Calculated properties

Compound; Space group; Case; Method; Result
cubic CaPo; #225; temperature: 300, grain: 50, mass of: Ca, mass: 137.3; Boltzmann equation in r²SCAN, with Ca's mass set to 137.3; "relative coherence contribution to the lattice thermal conductivity at 300 K (BTE, r2SCAN, one element's mass changed) 0.73 %; four-phonon contribution to the total scattering rate of heat-carrying phonons at 300 K with one element's mass modified (BTE, r2SCAN) 18.2 %; Λ_50 at 300 K (phonon BTE, r2SCAN, mass of one element changed) 23.9 nm; κ_ph,a (300 K, r2SCAN BTE, modified mass for one atomic species) 6.25 W/mK; b-direction κ_ph at 300 K from the Peierls–Boltzmann equation at the r²SCAN level, with one element assigned a different atomic mass 6.25 W/mK; lattice thermal conductivity along the c axis at 300 K (BTE, r2SCAN, one element's mass modified) 6.25 W/mK"
pyrochlore Sn2Dy2O7; -; -; r²SCAN; bulk modulus 190 GPa
tetragonal AlCd2AgSe4; #121; temperature: 300, mass of: Cd, mass: 200.6; Boltzmann equation in r²SCAN+rVV10, with Cd's mass set to 200.6; "r2SCAN Boltzmann-transport lattice thermal conductivity κ_lat at 300 K, averaged over x, y and z, with the mass of one element artificially changed 1.55 W/mK; phonon thermal conductivity κ_ph in the highest-κ direction at 300 K, from the Boltzmann equation with r2SCAN and a modified mass for one element 1.59 W/mK; lowest directional κ_L at 300 K (r2SCAN, phonon BTE, mass of one element altered) 1.53 W/mK; lattice thermal conductivity anisotropy κ_max/κ_min at 300 K with one element's mass changed (BTE, r2SCAN) 1.04; r2SCAN BTE isotope-pure κ_ph at T = 300 K, averaged over directions, with one element assigned a different mass 1.56 W/mK; mean fractional linewidth ⟨Γ/ω⟩ at T = 300 K from the phonon BTE (r2SCAN, one element assigned a different mass) 3.70 %"
rock-salt BiSc; #225; -; r²SCAN; "second-largest principal plasma energy ħω_p as a fraction of the largest 1; flat-surface absorptance averaged over the solar spectrum 53 %; visible light transmittance of a film 10 nm thick 25 %; negative of the ratio of the real to the imaginary part of the permittivity at 532 nm 0.00; reflectance (532 nm) 47 %; difference in %R between polarizations (λ = 532 nm) 0 points"